Simulation summary

ωB97M-V//ωB97X-D3(BJ) gives the gas-phase dissociation Ti(MeCp)I3⁺ (rearranged) → TiI3 + MeCp⁺ (remark: not checked against measurements; the double hybrid and the other functionals disagree; a ground state's spin is unsure) a fragmentation energy at 0 K of 2.86 eV.
r²SCAN+rVV10 predicts that a vacancy of S beside a vacancy of S in the same plane in free-standing monolayer MoSSe (Janus 2H) (remark: such values missed their lab check) has a (-/2-) charge transition level above the VBM of 2.26 eV, a (-/2-) charge transition level below the CBM of -0.59 eV and an ε(-1/-2) vs. vacuum of -3.62 eV.